DFT results

formula & symmetry & theory & result \\
\hline
Nb$_{3}$SeIBr$_{3}$Cl$_{3}$ & P3m1 & HSE06 hybrid DFT & calculated band gap 1.63 eV \\
Ca(N$_{3}$)$_{2}$·2H$_{2}$O & P2$_{1}$/c & r2SCAN+rVV10 & electron effective mass 6.10 m_e \\